First-principles data

YMgIn in P63/mmc | r2SCAN | Vzz at the In nucleus: 6.61 ×10²¹ V/m² | electric field gradient asymmetry η at the indium nucleus: 0.00 | In NQCC (absolute value): 123 MHz | highest-frequency In NQR line: 20.6 MHz